Crystal & Space group & Case & Functional & Remark & Result & experiment \\
\hline
rhombohedral Hf$_{5}$C$_{2}$N$_{3}$ & R$\bar{3}$m & +1.2% biaxial strain in the (0001) plane & MACE-MPA-0 (machine-learned potential) & - & energy relative to the unstrained cell 5.861 meV/atom; mean in-plane stress, positive in tension 6.447 GPa & - \\
orthorhombic ZrTaSi$_{2}$ & Pmm2 & on the lattice of TiTaSi2 & DFT-PBE & - & mean distance to the nearest neighbour 2.594 Å; mean distance from the Zr site to its 12 nearest neighbours 2.817 Å & - \\
orthorhombic Hf$_{2}$Nb$_{3}$ & Fmmm & +1.5% biaxial strain in the (100) plane, other dimensions held & DFT (LDA) & - & density of states within about 0.2 eV of the Fermi level 1.626 states/eV per atom & - \\
MoSSe & - & sheet & DFT-PBE & doubtful & density of states within about 0.2 eV of the Fermi level 0.439 states/eV per atom & - \\
orthorhombic Hf$_{2}$ZrO$_{6}$ & Immm & at 9 GPa & PET-OMAD-S (machine-learned potential) & - & volume 10.3 Å³ per atom & - \\
K2Li8NbVO10 & P1 & - & PET-OMat-S (machine-learned potential) & without LO-TO splitting & highest zone-center phonon frequency 804 cm⁻¹ & - \\
tetragonal ScMn$_{5}$Sn$_{2}$C$_{2}$ & I4/mmm & +0.75% biaxial strain in the (110) plane & MACE-MPA-0 (machine-learned potential) & - & energy relative to the unstrained cell 0.938 meV/atom; mean in-plane stress, positive in tension 1.484 GPa & - \\
scrutinyite-type stannic oxide & - & - & DFT-PBEsol & without LO-TO splitting & highest zone-center phonon frequency 713 cm⁻¹ & SnO2 (rutile, P42/mnm): highest zone-centre phonon 776 cm⁻¹ (B2g Raman) \\